Compound; Symmetry; Case; Functional; Calculated band gap [eV]
Sn2Ge2Sb5; P-3m1; no spin; r²SCAN+rVV10; 0.00
ordered In0.5Ga0.5O; Amm2, No. 38; -; r²SCAN; 0.00
LuVBi2; C2/m; -; r²SCAN+rVV10; 0.00
ScBe4C2N; P2_1/m, No. 11; -; r²SCAN; 0.45